Q: What does HSE06 give for Ga_Mg (site 2 of 2) in ordered Mg0.75Hg0.25S (space group Pmn2_1) (1 in every 12 substituted)?
A: The computed max. energy gap near EF is 2.925 eV and the computed energy of the lowest unoccupied state relative to the highest occupied state is 0.000 eV.

Task: estimate the LDA result for v_As (q = 0) in AsFO (space group P2_1) (simulation box of 36 atoms).
Answer: computed max. energy gap near EF 2.358 eV and computed energy of the lowest unoccupied state relative to the highest occupied state 0.305 eV

Q: What does r2SCANh give for RbS2Tb (space group R-3m) (remark: doubtful: the k-points may have missed a band edge, or a crossing of bands)?
A: The computed max. energy gap near EF is 3.662 eV and the computed energy of the lowest unoccupied state relative to the highest occupied state is 3.662 eV.

Q: What does HSE06 give for ordered Cd0.75Hg0.25Se (space group Pmn2_1)?
A: The computed max. energy gap near EF is 1.105 eV and the computed energy of the lowest unoccupied state relative to the highest occupied state is 1.105 eV.

Q: What does HSE12s give for v_S (q = 0) (next to 2 Mo and 1 W) in a sheet of ordered W0.5Mo0.5STe (simulation box of 36 atoms)?
A: The computed max. energy gap near EF is 1.005 eV and the computed energy of the lowest unoccupied state relative to the highest occupied state is 1.005 eV.

Task: estimate the HSE06 result for Al15Ga6P19Si2 (space group Cm) (short dopant–dopant distance).
Answer: computed max. energy gap near EF 0.832 eV and computed energy of the lowest unoccupied state relative to the highest occupied state 0.000 eV

Task: estimate the BEEF-vdW result for ordered Sc2Hf0.5Ti0.5O5 (space group Cm).
Answer: computed max. energy gap near EF 3.286 eV and computed energy of the lowest unoccupied state relative to the highest occupied state 3.286 eV

Q: What does HSE06 give for O_S (5-fold site) in GeNa2S3 (space group P2_1/c) (1 in every 12 substituted)?
A: The computed max. energy gap near EF is 3.653 eV and the computed energy of the lowest unoccupied state relative to the highest occupied state is 3.653 eV.